Computed values

Within r2SCAN+rVV10, a 4-atom Mn cluster on Pt(111) (lowest heaped or upright form) is found to have a shortest Mn-Mn distance within the cluster of 2.67 Å, a shortest distance to a surface Pt atom of 2.48 Å, a net Bader charge on the cluster of 2.19 e, a net Hirshfeld spin moment on the cluster of 9.6 μB and an adhesion energy against the free cluster frozen in this shape (positive if bound) of 10.62 eV.